Task: estimate the LDA+U result for W2CrMoO12 (Amm2) (remark: doubtful: the cell and its end members may not have kept one structure).
Answer: alloy formation enthalpy from the Pmm2 parent compounds WMoO6 and WCrO6 10.34 meV per atom